Computed values

Within PET-MAD-S 1.6 (machine-learned potential), 4H-Ge(0001) (d_slab = 13.3 Å, hydrogen termination) is found to have a surface energy relative to the bulk and H2 molecules of 0.345 J/m².